DFT results

| crystal | space group | system | theory | remark | result |
|---|---|---|---|---|---|
| m-zirconium dioxide | - | Ca$_{\mathrm{Zr}}$–Cl$_{\mathrm{O}}$ complex, lowest-energy configuration for each charge state | DFT-HSE06 | the supercell may bias an open shell's anisotropy; unreliable, as a carrier is only weakly bound; not checked against measurements | lowest principal value of the elastic dipole (positive if it expands the crystal) (charge -2, Fermi level at the valence band top) 5.8 eV; middle principal value of the elastic dipole (positive if it expands the crystal) (charge -2, Fermi level at the valence band top) 21.0 eV; highest principal value of the elastic dipole (positive if it expands the crystal) (charge -2, Fermi level at the valence band top) 31.3 eV |
| 4H-silicon carbide | - | B$_{\mathrm{C}}$–Be$_{\mathrm{Si}}$ complex, lowest-energy configuration for each charge state | DFT-r2SCAN | not checked against measurements | lowest principal value of the elastic dipole (positive if it expands the crystal) (charge -2, Fermi level at the valence band top) -0.4 eV; middle principal value of the elastic dipole (positive if it expands the crystal) (charge -2, Fermi level at the valence band top) 4.7 eV; highest principal value of the elastic dipole (positive if it expands the crystal) (charge -2, Fermi level at the valence band top) 13.0 eV |
| wurtzite aluminum nitride | - | Be$_{\mathrm{Al}}$–Be$_{\mathrm{Al}}$ complex, lowest-energy configuration for each charge state | DFT-r2SCAN | the pair may not be bound; not checked against measurements | lowest principal value of the elastic dipole (positive if it expands the crystal) (charge -2, Fermi level at the valence band top) -21.6 eV; middle principal value of the elastic dipole (positive if it expands the crystal) (charge -2, Fermi level at the valence band top) -2.7 eV; highest principal value of the elastic dipole (positive if it expands the crystal) (charge -2, Fermi level at the valence band top) -1.9 eV |
| monoclinic hafnia | P2$_{1}$/c | C$_{\mathrm{O}}$–Sn$_{\mathrm{Hf}}$ complex, lowest-energy configuration for each charge state | DD-r²SCAN | not checked against measurements | lowest principal value of the elastic dipole (positive if it expands the crystal) (charge +2, Fermi level at the valence band top) -3.4 eV; middle principal value of the elastic dipole (positive if it expands the crystal) (charge +2, Fermi level at the valence band top) 14.9 eV; highest principal value of the elastic dipole (positive if it expands the crystal) (charge +2, Fermi level at the valence band top) 24.0 eV |
| cubic scandia | Ia$\bar{3}$ | N$_{\mathrm{O}}$–V$_{\mathrm{Sc}}$ complex, lowest-energy configuration for each charge state | DFT-HSE06 | not checked against measurements | lowest principal value of the elastic dipole (positive if it expands the crystal) (charge +4, Fermi level at the valence band top) 7.0 eV; middle principal value of the elastic dipole (positive if it expands the crystal) (charge +4, Fermi level at the valence band top) 13.6 eV; highest principal value of the elastic dipole (positive if it expands the crystal) (charge +4, Fermi level at the valence band top) 19.9 eV |
| corundum (aluminum oxide) | - | Ge$_{\mathrm{Al}}$–Mg$_{\mathrm{Al}}$ complex, lowest-energy configuration for each charge state | DFT-HSE06 | the pair may not be bound; not checked against measurements | lowest principal value of the elastic dipole (positive if it expands the crystal) (charge -2, Fermi level at the valence band top) 10.8 eV; middle principal value of the elastic dipole (positive if it expands the crystal) (charge -2, Fermi level at the valence band top) 36.0 eV; highest principal value of the elastic dipole (positive if it expands the crystal) (charge -2, Fermi level at the valence band top) 39.4 eV |
| cubic diamond (carbon) | - | Be$_{\mathrm{C}}$–O$_{\mathrm{C}}$ complex, lowest-energy configuration for each charge state | DFT-HSE06 | - | lowest principal value of the elastic dipole (positive if it expands the crystal) (charge -2, Fermi level at the valence band top) 6.1 eV; middle principal value of the elastic dipole (positive if it expands the crystal) (charge -2, Fermi level at the valence band top) 8.2 eV; highest principal value of the elastic dipole (positive if it expands the crystal) (charge -2, Fermi level at the valence band top) 39.7 eV |
| low quartz (silica) | - | Ga$_{\mathrm{Si}}$–P$_{\mathrm{Si}}$ complex, lowest-energy configuration for each charge state | HSEsol | the supercell may bias an open shell's anisotropy; not checked against measurements | lowest principal value of the elastic dipole (positive if it expands the crystal) (charge +1, Fermi level at the valence band top) -6.4 eV; middle principal value of the elastic dipole (positive if it expands the crystal) (charge +1, Fermi level at the valence band top) 0.6 eV; highest principal value of the elastic dipole (positive if it expands the crystal) (charge +1, Fermi level at the valence band top) 4.8 eV |